Simulation summary

Calculations on orthorhombic Fe5Al6 [No. 71] with Meep, on r2SCAN yield a wire-grid extinction ratio at 193 nm of 21.7 dB and a wire-grid transmittance at 193 nm of 33 %.
With Meep, on r2SCAN, we obtain for orthorhombic Ca3La3Au4 [No. 38] a wire-grid extinction ratio at 193 nm of 16.5 dB and a wire-grid transmittance at 193 nm of 28 %.
Calculations on hexagonal Dy6TlSi2 [No. 189] with Meep, on r2SCAN yield a wire-grid extinction ratio at 193 nm of 17.1 dB and a wire-grid transmittance at 193 nm of 27 %.
With Meep, on r2SCAN+U with the gap of HSE06, we obtain for pyrochlore Lu2V2O7 [No. 227] a wire-grid extinction ratio at 193 nm of 21.9 dB and a wire-grid transmittance at 193 nm of 36 %.
Calculations on cubic V2Si2O7 [No. 227] with Meep, on r2SCAN+rVV10 with the gap of HSE06 yield a wire-grid extinction ratio at 193 nm of 16.7 dB and a wire-grid transmittance at 193 nm of 40 %.
With Meep, on r2SCAN, we obtain for monoclinic Fe8Co3 [No. 12] (gap: HSE06, wavelength: 193, period: 100, width: 30, height: 150) a wire-grid extinction ratio at 193 nm of 6.7 dB and a wire-grid transmittance at 193 nm of 21 %.
With Meep, on r2SCAN+D4, we obtain for hexagonal Sb2Te [P-3m1] a wire-grid extinction ratio at 193 nm of 8.9 dB and a wire-grid transmittance at 193 nm of 22 %.
Calculations on LiGaO2 [Pna21] with Meep, on r2SCAN with the gap of HSE06 yield a wire-grid extinction ratio at 193 nm of 6.7 dB and a wire-grid transmittance at 193 nm of 64 %.
With Meep, on r2SCAN, we obtain for monoclinic Ca4InGe4 [No. 15] a wire-grid extinction ratio at 193 nm of 12.5 dB and a wire-grid transmittance at 193 nm of 26 %.
With Meep, on r2SCAN+U with the gap of HSE06, we obtain for tetragonal CuCr2O4 [No. 141] a wire-grid extinction ratio at 193 nm of 17.4 dB and a wire-grid transmittance at 193 nm of 36 %.
With Meep, on r2SCAN, we obtain for La4Cu2O [I4/mmm] a wire-grid extinction ratio at 193 nm of 11.7 dB and a wire-grid transmittance at 193 nm of 24 %.
With Meep, on r2SCAN, we obtain for B2 ScCo a wire-grid extinction ratio at 193 nm of 9.6 dB and a wire-grid transmittance at 193 nm of 26 %.
Calculations on rhombohedral LiSbTe2 [No. 166] (gap: own, wavelength: 193, period: 100, width: 30, height: 150) with Meep, on r2SCAN+rVV10 yield a wire-grid extinction ratio at 193 nm of 8.8 dB and a wire-grid transmittance at 193 nm of 22 %.
With Meep, on r2SCAN+U with the gap of HSE06, we obtain for triclinic Na4Ni5O10 [No. 2] a wire-grid extinction ratio at 193 nm of 13.4 dB and a wire-grid transmittance at 193 nm of 25 %.
With Meep, on r2SCAN+rVV10, we obtain for orthorhombic Hf3ZnO [No. 63] a wire-grid extinction ratio at 193 nm of 22.1 dB and a wire-grid transmittance at 193 nm of 28 %.
With Meep, on r2SCAN, we obtain for antiperovskite Mn3PtN [Pm-3m] a wire-grid extinction ratio at 193 nm of 16.3 dB and a wire-grid transmittance at 193 nm of 27 %.